First-principles data

compound, system, theory, shortest intracluster Sn–Sn distance [Å], nearest-neighbor distance to a surface O atom [Å], cluster net charge from Bader analysis [e], net Hirshfeld spin moment of the cluster [μ_B], adhesion energy from a single-point free-cluster reference at the supported geometry (positive if bound) [eV]
cluster of 2 Sn atoms on Mo(110) precovered with 0.5 ML of O at threefold sites in a (2×1) pattern, energetically best arrangement flat on the substrate, r2SCAN+rVV10, 3.09, 2.31, 0.86, 0.0, 4.92